DFT results

Formula & System & Method & Remark & Surface-normal component of the infrared intensity per cell [km/mol] \\
\hline
bare silicon (001) surface with a 2×1 reconstruction & band of the bend of SiH bonded to three Si (2 modes per cell) at the reacting site after the step SiH3CH3(g) → SiH2CH3* + H* (at the two atoms of one dimer (bare Si and bare Si)), 2.4 nm² cell & rev-vdW-DF2 & not checked against measurements; the product may have lower forms & 0.1 \\
amorphous SiO₂ slab bearing 4.1 OH per square nanometer of surface & band of the bend of OH bonded to Si (mixed with the Si-O stretch of OH bonded to Si; motion of the slab's own bonds; the 3rd highest in wavenumber of 3 such; one mode per cell) at the reacting site after the step O-H* + SiH3(NiPr2) → O-SiH3* + HNiPr2, 1.5 nm² cell & GGA-PBEsol & not checked against measurements; one small patch, and a learned potential made the glass; the product may have lower forms; less sure, as it couples to atoms that were held & 23 \\